{"formula": "monoclinic ZrO2", "sg": "P21/c, monoclinic", "case": "La–N defect pair (La_Zr–N_O), charge +1, spin 1/2, on the O site with 3 Zr at a mean 2.09 Å, about C1 symmetry, nucleus: Zr with 6 O at 2.06 to 2.29 Å and 1 N at 2.31 Å, 2.31 Å from the atom with the most spin", "xc": "PBEsol on HSE06 geometries", "remark": "the isotropic part is numerically unsure by about 3 MHz; the isotropic part lacks core polarization", "⁹¹Zr isotropic hyperfine coupling constant [MHz]": 8.11}